{"formula": "C2InSZr4", "sg": "P-6m2, hexagonal", "case": "neutral missing zirconium atom (v_Zr) (site 1 of 2), 32-atom supercell", "xc": "DFT-r2SCAN", "DOS near EF (about ±0.4 eV) [states/eV per atom]": 0.301}
{"formula": "orthorhombic CaO3V(100) slab", "sg": "Pnma, orthorhombic", "case": "5.3 Å thick film", "xc": "DFT-HSE06", "DOS near EF (about ±0.4 eV) [states/eV per atom]": 0.238}